DFT results

HgCdSTe (P3m1, trigonal), point defect V_S[0] (site 2 of 3), 36-atom simulation cell, with respect to the elemental phases / DFT-PBEsol (remark: doubtful: a reported test of magnetic order or of stability may not show what is said of it) / defect formation energy: 1.62 eV
W3V2N5 (P-6m2, hexagonal), neutral vanadium on the W site (site 2 of 2), 40-atom simulation cell, with respect to the elemental phases / DFT-HSE06 (remark: doubtful: it includes the strain energy of another functional's geometry) / defect formation energy: -2.85 eV
CuNi2Ti (P4/mmm, tetragonal), point defect Ti_Ni[0], 32-atom simulation cell, with respect to the elemental phases / r2SCAN+rVV10 / defect formation energy: 1.28 eV
ScGe2 (C2/c, monoclinic), point defect V_Ge[0] (site 2 of 3), 48-atom supercell, Ge-rich conditions / DFT-r2SCAN / defect formation energy: 1.25 eV
Al2Ga2B3P7 (Cm, monoclinic), point defect V_B[0] (site 1 of 3), 42-atom simulation cell, with respect to the elemental phases / DFT-PBEsol (remark: doubtful) / defect formation energy: 2.47 eV
Mg2CoZn3 (R-3m), neutral Mg-on-Zn antisite, 24-atom cell, from the pure elements / DFT-r2SCAN / defect formation energy: 0.74 eV
W3Nb (Fm-3m, cubic), point defect Nb_W[0] (next to 4 Nb and 4 W), 32-atom supercell, W-rich conditions / DFT-PBEsol / defect formation energy: 0.24 eV
Ti2CoCu3Al2 (Pm), neutral Co-on-Cu antisite (next to 3 Al, 2 Co, 2 Cu and 2 Ti), 32-atom cell, from the pure elements / DFT-HSE06 (remark: doubtful: it includes the strain energy of another functional's geometry) / defect formation energy: 0.40 eV
Ni12Pd2PtFe (Pmm2, orthorhombic), point defect V_Ni[0] (site 5 of 8), 32-atom simulation cell, with respect to the elemental phases / PET-OMat-S (machine-learned potential) / defect formation energy: 1.07 eV
PtAgRbF6 (P312, trigonal), point defect Ag_i[0], 27-atom simulation cell, with respect to the elemental phases / DFT-PBEsol / defect formation energy: 1.98 eV
AlGa2As2Sb (Pm, monoclinic), point defect V_Ga[0] (site 4 of 4), 24-atom simulation cell, with respect to the elemental phases / SCAN+rVV10 (remark: doubtful: it includes the strain energy of another functional's geometry) / defect formation energy: 2.38 eV
SrCaSn2Te4 (P2/m), neutral Sn vacancy (site 1 of 2), 32-atom cell, from the pure elements / MACE-MPA-0 (machine-learned potential) / defect formation energy: 0.73 eV
KNiAu3C6N6 (P312), neutral N-on-C antisite, 34-atom cell, from the pure elements / vdW-DF2 (remark: doubtful: it includes the strain energy of another functional's geometry) / defect formation energy: 0.94 eV
TiRu4Al3 (I4/mmm), neutral Al vacancy (site 2 of 2), 32-atom cell, from the pure elements / PET-MAD-S 1.6 (machine-learned potential) / defect formation energy: 4.58 eV
Y5AgZn2 (Fmmm), neutral Y vacancy (15-fold site), 32-atom cell, from the pure elements / DFT-r2SCAN / defect formation energy: 2.26 eV
Y2TaNbSi2 (P-4m2), neutral Ta interstitial, 24-atom cell, from the pure elements / r2SCAN+D3(BJ)+SOC (remark: doubtful: it includes the strain energy of another functional's geometry) / defect formation energy: 4.43 eV
RhPt2Bi4 (C2/m), neutral Bi vacancy (5-fold site), 28-atom cell, from the pure elements / r2SCAN+SOC (remark: doubtful: it includes the strain energy of another functional's geometry) / defect formation energy: 2.11 eV
Ti2ZrN3 (P-3m1, trigonal), point defect V_Zr[0], 48-atom simulation cell, with respect to the elemental phases / PET-OMAD-S (machine-learned potential) / defect formation energy: 3.20 eV
RhCu (I41/amd), neutral Cu-on-Rh antisite, 32-atom cell, Cu-rich / rev-vdW-DF2 (remark: doubtful: it includes the strain energy of another functional's geometry) / defect formation energy: 0.04 eV
SnSi2Ge3 (Pmm2), neutral Ge-on-Sn antisite (site 1 of 2), 24-atom cell, from the pure elements / AM05 (remark: doubtful: it includes the strain energy of another functional's geometry) / defect formation energy: -0.25 eV
SbP (P-1, triclinic), point defect P_i[0], 36-atom supercell, Sb-rich conditions / HSE06+D3(BJ) (remark: doubtful: it includes the strain energy of another functional's geometry) / defect formation energy: 0.23 eV
Ti3HfCN3 (Amm2), neutral N vacancy (next to 1 Hf and 5 Ti), 32-atom cell, from the pure elements / DFT-r2SCAN / defect formation energy: 3.19 eV
Ti4BTe2 (I4/m), neutral Ti-on-Te antisite, 28-atom cell, from the pure elements / DFT-PBEsol / defect formation energy: 2.49 eV
V2CS2 (P-3m1, trigonal), point defect S_C[0], 35-atom simulation cell, with respect to the elemental phases / TM (remark: doubtful: it includes the strain energy of another functional's geometry) / defect formation energy: 0.76 eV